Crystal & Space group & Theory & DOS near EF (about ±0.4 eV) [states/eV per atom] \\
\hline
Ga4P3N & P-43m & DFT (PBEsol) & 0.045 \\